Crystal	Symmetry	Case	Theory	Remark	Result
α-Fe6Ga5	-	(110)-oriented surface, top layer half a layer of Ga, then FeGa	DFT-r2SCAN	-	work function 4.4 eV
TiAl3-type VPd3	-	(112)-oriented surface, top layer VPd3, then VPd3	DFT-r2SCAN	-	tensile surface stress averaged over directions 1.3 N/m
Ag3TiSe4	P-43m	(110)-oriented surface, top layer 2 Ag, then Se	r2SCAN+rVV10	-	work function 4.1 eV
YZn5	P6/mmm	(0001)-oriented surface, top layer 3 Zn, then YZn2	DFT-r2SCAN	-	work function 4.8 eV
Cu2ZnSnTeSe3	Cm	(110)-oriented surface, top layer half a layer of Te, then Cu	r2SCAN+rVV10	-	work function 5.4 eV
Sr2InNbO6	P21/c	Mg on In's site	DFT-HSE06	-	transition level above valence band (+2/+1) 0.70 eV; transition level below conduction band (+2/+1) 4.57 eV; transition level above valence band (+1/-1) 0.98 eV; transition level below conduction band (+1/-1) 4.29 eV
YAgTe2	P3m1	(10-12)-oriented surface, top layer Te, then Y, from the bulk band edges	r2SCAN+rVV10	-	ionization energy 5.1 eV
C4H6DyFO6	C2/m	(001)-oriented surface, top layer half a layer of F, then 2 H, from the bulk band edges	r2SCAN+rVV10	4f levels left out	electron affinity 2.6 eV
Mn2Al3	P4132	Si at infinite dilution	DFT-r2SCAN	it replaces Mn	heat of solution at saturation 0.54 eV; change of volume 2.2 Å³ per solute atom
NaPrTe2	Fd-3m	(100)-oriented surface, top layer NaPrTe2, then NaPrTe2, from the bulk band edges	DFT-HSE06	4f levels left out	ionization energy 5.2 eV
CaPt3Ga2	P6/mmm	(20-21)-oriented surface, top layer Ca, then Ga	DFT-r2SCAN	-	work function 3.8 eV
diamond cubic Si	Fd-3m	Bi on Si's site next to In on Si's site	DFT-r2SCAN	-	lowest energy found relative to the nearest pair (charge 0, 3.85 Å apart) 0.34 eV; lowest energy found relative to the nearest pair (charge 0, 4.52 Å apart) 0.30 eV; lowest energy found relative to the nearest pair (charge 0, 5.45 Å apart) 0.38 eV